Q: What does harmonic transition-state theory on rev-vdW-DF2 give for the reaction CH2NH* → CHNH* + H* on N-terminated ε-TaN(10-11) (remark: this method missed its lab check on barriers)?
A: The log10 of the forward rate constant in s⁻¹ (200 °C) is 8.1, the log10 of the forward rate constant in s⁻¹ (300 °C) is 8.9, the log10 of the forward rate constant in s⁻¹ (400 °C) is 9.5, the log10 of the backward rate constant in s⁻¹ (300 °C, per site at unit coverages) is 2.7 and the log10 of the reaction probability per collision from the gas (300 °C) is 0.0.

Q: What does a collision-limit estimate on ωB97M(2)//PBE0-D3(BJ) give for the gas-phase reaction [ZnH(OMe)]2 → 2 ZnH(OMe) (remark: not checked against measurements)?
A: The log10 of an upper bound on the high-pressure rate constant in s⁻¹ (200 °C) is -1.4, the log10 of an upper bound on the high-pressure rate constant in s⁻¹ (300 °C) is 1.8 and the log10 of an upper bound on the high-pressure rate constant in s⁻¹ (400 °C) is 4.1.

Q: What does rev-vdW-DF2//r²SCAN+rVV10 give for HfCl4 adsorbed on a full inhibitor layer of butanethiol (bound by BuSH → C4H9S* + ½ H2; 5.6 per nm²) on pristine TiN(100) (1.78 nm² surface unit cell) (remark: not checked against measurements; the reference layer relaxed to a lower form)?
A: The molecular adsorption energy (negative if bound) is -0.28 eV.

Task: estimate the r²SCAN+rVV10 result for Rh(acac)3 adsorbed on hydroxylated α-Al2O3(0001), with 15.3 bridging OH per nm² (intact molecule, surface coverage 0.73 nm^-2).
Answer: deformation energy of the surface 0.09 eV, deformation energy of the adsorbate 0.22 eV, interaction energy of the deformed adsorbate and surface -1.19 eV and nonlocal dispersion term of the adsorption energy -0.72 eV

Task: estimate the rev-vdW-DF2 result for an adlayer of CH3C on Rh(111) (1.01 nm² cell).
Answer: mean formation energy per adsorbate (1.0 per nm², against CH4(g) and H2(g)) 0.84 eV, mean formation energy per adsorbate (4.0 per nm², against CH4(g) and H2(g)) 0.89 eV, mean formation energy per adsorbate (5.0 per nm², against CH4(g) and H2(g)) 0.91 eV, mean formation energy per adsorbate (6.0 per nm², against CH4(g) and H2(g)) 0.92 eV, mean formation energy per adsorbate (7.0 per nm², against CH4(g) and H2(g)) 0.96 eV and mean formation energy per adsorbate (7.9 per nm², against CH4(g) and H2(g)) 1.01 eV

Q: What does ωB97M-V/SMD//B3LYP-D4 give for Ti–O bond cleavage in Ti(OH)3-OTi(OH)3 (a cluster model of TiO2) by NH3 in aqueous solution (pathway with the entering group first bound to the metal, at 1 M etchant with 3 more explicit waters) (remark: this method missed its lab check; includes the metal's uptake of water; the metal may hold too few waters; forms with a further bridge, which can be much lower, were left out)?
A: The Gibbs energy of the product complex relative to the separated reactants (25 °C) is 37.4 kJ/mol.

Task: estimate the HSE06 ΔSCF on r²SCAN+rVV10 geometries result for an N atom (in C6H6N; bonded to H and C, and to Si of the surface) of the adsorbed product of the step OH* + aniline → NHPh* + H2O on (101)-oriented α-cristobalite SiO2 with a single-silanol surface concentration of 4.9 × 10¹⁴ cm⁻² (adsorbate coverage of 0.61 per nm²) (remark: its lab check passed, but had no case like this; the product may have lower forms).
Answer: core-level N 1s binding energy (from the vacuum level of the adsorbate-free surface, calibrated to one measured line) 404.38 eV

Q: What does ωB97M-V//ωB97X-D3(BJ) give for the product complex of the gas-phase ligand exchange InCp + AlCl3 → InCl + AlCpCl2 (total electron spin 0) (remark: not checked against measurements)?
A: The enthalpy at 298 K relative to the separated reactants is -94.8 kJ/mol.

Q: What does r²SCAN+rVV10 give for tetragonal (P42/nmc) Hf0.75Zr0.25O2 with Sr on 6.25% of the cation sites and compensating vacancies on 3.12% of the O sites (stress-free, one quasi-random Hf23Zr7Sr2O62 cell) (remark: the tetragonal cell is distorted, and is tetragonal only on average)?
A: The mean Born effective charge of Sr is 2.60 e, the mean Born effective charge of Hf is 5.20 e, the mean Born effective charge of Zr is 5.28 e and the mean Born effective charge of O is -2.61 e.

Task: estimate the LAK on r²SCAN geometries result for an In atom (neighbours O at 2.06, 2.07, 2.12, 2.22, 2.37 and 2.42 Å; nearest metal Zn at 2.96 Å; 4.57 Å from the defect) at an O vacancy (charge +1; the missing O was bonded to 3 In and 1 Ga; nearest metals In at 1.7 Å, Ga at 2.0 Å, In at 2.5 Å, In at 2.5 Å and Zn at 3.3 Å) in amorphous InGaZnO4 of low density (5.53 g/cm³) (remark: not checked against measurements; a learned potential made the glass; the isotropic part lacks core polarization; this form is never the stable one in HSE06).
Answer: isotropic ¹¹⁵In hyperfine coupling 56.1 MHz, principal ¹¹⁵In hyperfine value (smallest in size) 54.6 MHz, principal ¹¹⁵In hyperfine value (middle in size) 55.3 MHz and principal ¹¹⁵In hyperfine value (largest in size) 58.4 MHz

Q: What does ωB97M-V//r²SCAN+rVV10 give for the reaction MoO2Cl2 → MoO2Cl* + Cl* (dissociative adsorption) on bare rutile TiO2(110) (surface cell area 1.15 nm²) (remark: not checked against measurements; sensitive to the slab's thickness)?
A: The adsorption energy before reaction (negative if bound) is -1.38 eV, the reaction energy (from the separated reactants to the product) is -2.00 eV and the reaction energy (from the separated reactants to the product, at the best site found) is -2.49 eV.

Q: What does ωB97M-V//ωB97X-D3(BJ) give for the gas-phase DEA pathway of SeCl(SH) with SeCl⁻ as the ionic fragment and SH as the neutral fragment (remark: not checked against measurements)?
A: The thermochemical threshold energy at 0 K is -0.04 eV.

Task: estimate the RPBE//rev-vdW-DF2 result for SiF* + H* → HF* + Si* on the Si-terminated PtSi(011) surface (b < a < c).
Answer: activation barrier from the separately adsorbed reactants 1.98 eV

Task: estimate the a collision-limit estimate on ωB97M-V//PBE0-D3(BJ) result for the gas-phase reaction Ir(acac)(chd) → Ir(acac) + chd (acac: acetylacetonato, chd: 1,3-cyclohexadiene) (remark: not checked against measurements).
Answer: log10 of an upper bound on the high-pressure rate constant in s⁻¹ (200 °C) -24.2, log10 of an upper bound on the high-pressure rate constant in s⁻¹ (300 °C) -16.5 and log10 of an upper bound on the high-pressure rate constant in s⁻¹ (400 °C) -11.0

Q: What does r²SCAN + Boltzmann transport with electron-phonon scattering give for γ''-Ni3Nb in #139 (remark: this method missed its lab check on Hall coefficients for a constant mean free path)?
A: The ordinary weak-field Hall coefficient at 295 K (negative if electron-like) (field along a) is 1.79 ×10⁻¹⁰ m³/C, the ordinary weak-field Hall coefficient at 295 K (negative if electron-like) (field along c) is 2.17 ×10⁻¹⁰ m³/C, the ordinary weak-field Hall coefficient at 295 K (negative if electron-like) (averaged over directions) is 1.92 ×10⁻¹⁰ m³/C and the phonon-limited Hall mobility at 295 K (from the means over directions) is 18 cm²/(V s).

Q: What does optB88-vdW//rev-vdW-DF2 give for the CCHCHC(C)O/Ir(211) adsorption system (remark: the same calculation in rev-vdW-DF2 missed its lab check)?
A: The formation energy (against CH4(g), H2O(g) and H2(g)) is 5.28 eV.

Q: What does RPBE on rescaled r²SCAN geometries give for F trapped at a vacancy of Ni in Ni2Si in Pnma (the lowest of the inequivalent Ni sites, F next to 1 Si, including the vacancy's formation, F taken from F2 gas, removed Ni referred to the pure element) (remark: not checked against measurements)?
A: The solution energy (without zero-point energy) is 0.53 eV and the solution energy (with zero-point energy from r2SCAN) is 0.56 eV.

Q: What does r2SCAN meta-GGA give for O vacancy with added F near the amorphous HfO2/amorphous In3GaZn2O8 interface (at a depth of 0.5 Å in amorphous In3GaZn2O8 from interface 1) (remark: one site in one model; shallow levels aren't counted)?
A: The stable charge across the gap of amorphous In3GaZn2O8 is 1 e.

Task: estimate the LAK on r²SCAN geometries result for an O atom (bonded to 1 In and 2 Ga; 1.68 Å from the defect) at an O vacancy holding two H (charge +2; as one H on metal and a hydroxyl; the missing O was bonded to 1 In, 1 Ga and 2 Zn; nearest metals In at 1.8 Å, Zn at 2.0 Å, Zn at 2.2 Å, Ga at 2.4 Å and Zn at 3.6 Å) in amorphous In-Ga-Zn oxide (In:Ga:Zn = 2:1:1) (remark: such values missed their lab check; a learned potential made the glass).
Answer: quadrupole coupling C_Q of ¹⁷O -3.44 MHz

Task: estimate the ωB97M-V/SMD//B3LYP-D4 with no outer waters result for the complexation reaction [In(H2O)6]³⁺ + C7H3NO4²⁻ = [In(C7H3NO4)(H2O)4]⁺ + 2 H2O in water (ligand, in any protonation state: dipicolinate) (remark: this method missed its lab check; the method's mean absolute error on like measurements is 8.1 log units).
Answer: log10 of the binding constant at 25 °C 28.3 and standard Gibbs energy of reaction at 25 °C -161.4 kJ/mol

Task: estimate the RPBE//rev-vdW-DF2 result for CH3N(CH3)CCH* on Al/Ni-terminated NiAl(110) (remark: the same calculation in rev-vdW-DF2 missed its lab check on binding energies).
Answer: harmonic free energy of adsorption at 10 Pa (200 °C) 0.03 eV, harmonic free energy of adsorption at 10 Pa (300 °C) 0.31 eV and harmonic free energy of adsorption at 10 Pa (400 °C) 0.59 eV

Q: What does PBE0-D3(BJ)//ωB97X-D3(BJ) give for the gas-phase dissociative electron attachment e⁻ + InCl2(Me-amd) → InCl(Me-amd)⁻ + Cl (Me-amd: N,N'-dimethylacetamidinato) (remark: not checked against measurements)?
A: The thermochemical threshold energy at 0 K is 1.87 eV.

Task: estimate the HSE06 hybrid DFT result for interstitial F (F_{i}) in m-ZrO2 (total magnetic moment 1 μB for q = 0 and 0 μB for q = -1, metastable configuration at q = -1) (remark: the host also self-traps holes; such barriers missed their lab check, and real ones can be far lower).
Answer: Marcus capture barrier (hole capture at charge -1) 0.00 eV

Task: estimate the ωB97X-D3(BJ) result for gaseous LaI2⁺ (singlet, cation of: lanthanum diiodide).
Answer: Hirshfeld charge on the La atom 1.14 e and Hirshfeld charge on each I atom -0.07 e